scandium oxide chloride (Pmmn, #59) was studied in DFT (r2SCAN), where its formation energy equals -3.27 eV/atom. Experimentally, ScOCl (Pmmn) has a formation enthalpy of -957.3 kJ/mol (298 K). Sr₂Cu₂Ga (P3̄m1, #164) was studied in DFT (r2SCAN), where its logarithmic mean energy of the phonons that couple in r2SCAN equals 9.5 meV and its product of λ and the phonons' mean square energy in r2SCAN equals 44 meV². Within DFT (r2SCAN), RbMnTe2 (I-4m2) is found to have a volume of 35.5 Å³/atom. Within DFT (r2SCAN), Fe₂CuGe (F4̄3m, #216) is found to have a spin polarisation of the current of 0.0 %, a lowest plasma frequency of any direction of 2.95 eV, a highest plasma frequency of any direction of 2.95 eV, a resistivity times mean free path of 18.2 10⁻¹⁶ Ω m², a resistivity times mean free path, along the best axis of 18.2 10⁻¹⁶ Ω m² and a resistivity times mean free path, along the worst axis of 18.2 10⁻¹⁶ Ω m². NbS2Br2 (C2/m) was studied in the Bethe-Salpeter equation (on r2SCAN's bands), where its binding energy of the lowest singlet exciton by the Bethe-Salpeter equation equals 0.568 eV, its separation of the lowest singlet from the first that isn't dark equals 329 meV and its height of the lowest singlet exciton above the lowest triplet equals 193.8 meV. Mn4BeB4 (Immm) was studied in PBEsol, Reuss's bound at 300 K, where its Reuss bulk modulus at 300 K by PBEsol equals 252.9 GPa. NdRh₃B (Pm3̄m, #221) was studied in PBEsol, quasi-harmonic to first order, where its mean linear thermal expansion at 300 K by PBEsol equals 8.1 10⁻⁶/K, its mean linear thermal expansion from 300 to 1000 K by PBEsol equals 8.9 10⁻⁶/K, its mean Grüneisen parameter at 300 K by PBEsol equals 1.84 and its thermal pressure coefficient at 300 K by PBEsol equals 4.61 MPa/K. potassium dititanate (C2/m, #12) was studied in hybrid DFT (HSE06) (remark: without LO-TO splitting), where its highest zone-center phonon frequency equals 931 cm-1. Within r2SCAN+rVV10, YInGe₂Te₆ (R3, #146) is found to have a volume of 32.8 Å³/atom. Ta4MoTe2 (I4/mmm) was studied in r2SCAN+rVV10, where its width of the hyperbolic range of photon energy equals 0.00 eV, its chroma C* equals 3, its lightness L* equals 78, its redness a* equals -1, its yellowness b* equals 3 and its least plasma energy over polarisations equals 1.34 eV. PaB₆ (Pm3̄m, #221) was studied in DFT (r2SCAN), where its largest atomic moment equals 0.77 μB, its magnetisation equals 0.00 T, its size of the spin polarisation at Fermi level equals 0.0 % and its lead of parallel spins over the best other order equals -31 meV per magnetic atom. Li₂PdAl (F4̄3m, #216) was studied in DFT (r2SCAN), where its density equals 4.35 g/cm³, its energy above competing phases equals -4 meV/atom and its states at Fermi level equals 0.35 per eV per atom. NaCu₄As (Cmcm, #63) was studied in r2SCAN+rVV10, where its net magnetic moment equals 0.00 μB/atom. HgBF4 (C2/m) was studied in HSE06, of the electrons alone, at long wavelengths, where its birefringence equals 0.216 and its refractive index equals 1.517. Within a calculation of effective masses (r2SCAN on HSE06's structure, without spin-orbit coupling), kyawthuite (BiSbO4) (C2/c) is found to have a hole mass in the lightest direction of 0.96 mₑ, a hole mass in the heaviest direction of 16.55 mₑ, a holes' distance to the next band at their edge of 0.21 eV, an electrons' least distance to the next band, among the states near their edge of 0.61 eV and a holes' least distance to the next band, among the states near their edge of 0.10 eV. RaRh₂Si₂ (I4/mmm, #139) was studied in DFT-PBEsol, where its phonon-limited resistivity at 300 K along the best direction equals 11.87 μΩ cm, its ratio of the highest to the lowest resistivity by direction equals 2.33, its phonon-limited resistivity at 77 K by Ziman's formula equals 2.86 μΩ cm, its rise of the phonon-limited resistivity with temperature at 300 K equals 0.38 % per K, its Drude lifetime of the electrons at 300 K equals 24.3 fs and its plasma energy in PBEsol equals 3.24 eV.